DFT results

crystal & space group & case & functional & remark & substitution energy E_sub [eV] \\
\hline
TaNbW2Se8 & P3m1, #156 & In atom occupying a W lattice site (site 2 of 2), 1 in 8 & optPBE-vdW & doubtful: it includes the strain energy of another functional's geometry & 3.6 \\